Calculated properties

## P63mc BeO(10-10) on C2/m MnPS3(001)
r²SCAN+rVV10 with HSE06 band edges results
VBO (BeO − MnPS3): -1.73 eV
CBO (BeO − MnPS3): 4.87 eV

## C2/c CaAl4O7(110) on C2/m Y2Si2O7(110)
r²SCAN+rVV10 with HSE06 band edges results
VBO (CaAl4O7 − Y2Si2O7): 0.55 eV
CBO (CaAl4O7 − Y2Si2O7): -0.19 eV

## Si3Ge(210) [diamond structure (310)]/CaAl4O7(100) stack
r²SCAN+rVV10 with HSE06 band edges results
VBO (Si3Ge − CaAl4O7): 3.46 eV
CBO (Si3Ge − CaAl4O7): -1.59 eV

## Ca2GeO4(010)/CaCN2(01-12) stack
r²SCAN+rVV10 with HSE06 band edges results
VBO (Ca2GeO4 − CaCN2): -2.09 eV
CBO (Ca2GeO4 − CaCN2): -1.49 eV

## RuAl2(101)/BaCu4S3(010) stack
r²SCAN+rVV10 with HSE06 band edges results
VBO (RuAl2 − BaCu4S3): 0.55 eV
CBO (RuAl2 − BaCu4S3): 0.27 eV

## SrAu2O4(100)/ZnGa2O4(111) stack
r²SCAN+rVV10 with HSE06 band edges results
VBO (SrAu2O4 − ZnGa2O4): 0.12 eV
CBO (SrAu2O4 − ZnGa2O4): -1.17 eV

## GaSb(110)/Ba2SnO4(001) stack
r²SCAN+rVV10 with HSE06 band edges results
VBO (GaSb − Ba2SnO4): 2.80 eV
CBO (GaSb − Ba2SnO4): -1.00 eV

## cubic CdSe(110)/CdZnTe2(100) [zincblende (110)] stack, coincidence cell 3
r²SCAN+rVV10 with dielectric-dependent hybrid r²SCAN band edges results
remark: this method missed its lab check
VBO (CdSe − CdZnTe2): -0.81 eV
CBO (CdSe − CdZnTe2): -0.86 eV

## AgInS2(110)/InGaP2(112) [zincblende (110)] stack, coincidence cell 2
HSE06 results
remark: not checked against measurements
VBO (AgInS2 − InGaP2): -0.48 eV
CBO (AgInS2 − InGaP2): -0.82 eV

## I4/mmm Ba2SnO4(001) on Pm-3m KMgF3(100)
r²SCAN+rVV10 with HSE06 band edges results
VBO (Ba2SnO4 − KMgF3): 3.57 eV
CBO (Ba2SnO4 − KMgF3): -1.80 eV

## Ba2ZrS4(001)/CdTe(110) stack
r²SCAN+rVV10 with HSE06 band edges results
VBO (Ba2ZrS4 − CdTe): -0.74 eV
CBO (Ba2ZrS4 − CdTe): -0.67 eV

## XeF4(10-2)/CdCN2(11-20) stack
r²SCAN+rVV10 with HSE06 band edges results
VBO (XeF4 − CdCN2): -2.82 eV
CBO (XeF4 − CdCN2): -1.77 eV

## LaCuOSe(102)/Ba3Nb2O8(01-12) stack
r²SCAN+rVV10 with HSE06 band edges results
VBO (LaCuOSe − Ba3Nb2O8): 3.49 eV
CBO (LaCuOSe − Ba3Nb2O8): -0.08 eV

## Gd3NbO7(100)/Cs2TeCl6(110) stack
r²SCAN+rVV10 with HSE06 band edges results
remark: 4f levels left out
VBO (Gd3NbO7 − Cs2TeCl6): -0.44 eV
CBO (Gd3NbO7 − Cs2TeCl6): 0.63 eV

## BeTe(110)/CsICl2(11-20) stack
r²SCAN+rVV10 with HSE06 band edges results
VBO (BeTe − CsICl2): 1.99 eV
CBO (BeTe − CsICl2): 1.17 eV

## SiGe(110)/Ge(110) stack, coincidence cell 2
r²SCAN+rVV10 with dielectric-dependent hybrid r²SCAN band edges results
remark: this method missed its lab check
VBO (SiGe − Ge): -0.39 eV
CBO (SiGe − Ge): 0.02 eV

## AlInP2(112) [zincblende (110)]/AlInAs2(100) [zincblende (110)] stack, coincidence cell 4
r²SCAN+rVV10 results
remark: not checked against measurements
VBO (AlInP2 − AlInAs2): -0.53 eV
CBO (AlInP2 − AlInAs2): 0.14 eV

## HfPdSn(110)/LiO(10-12) stack
r²SCAN+rVV10 with HSE06 band edges results
VBO (HfPdSn − LiO): 2.88 eV
CBO (HfPdSn − LiO): -0.90 eV

## PtS2(0001)/cubic GaN(110) stack
r²SCAN+rVV10 with HSE06 band edges results
VBO (PtS2 − GaN): 0.40 eV
CBO (PtS2 − GaN): -1.41 eV

## cubic GeTe(110)/LaSb5O12(10-14) stack
r²SCAN+rVV10 with HSE06 band edges results
VBO (GeTe − LaSb5O12): 3.56 eV
CBO (GeTe − LaSb5O12): -0.86 eV

## Pnma GeS(001) on Pbca HfO2(010)
r²SCAN+rVV10 with HSE06 band edges results
VBO (GeS − HfO2): 3.27 eV
CBO (GeS − HfO2): -1.05 eV

## Fd-3m Ge(110) on F-43m TiCoSb(110)
r²SCAN+rVV10 with HSE06 band edges results
VBO (Ge − TiCoSb): 0.39 eV
CBO (Ge − TiCoSb): -0.34 eV

## Cu2S(100)/InSb(110) stack
r²SCAN+rVV10 with HSE06 band edges results
VBO (Cu2S − InSb): -0.65 eV

## WS2(0001)/ZnTiO3(0001) stack
r²SCAN+rVV10 with HSE06 band edges results
VBO (WS2 − ZnTiO3): 1.18 eV
CBO (WS2 − ZnTiO3): -2.08 eV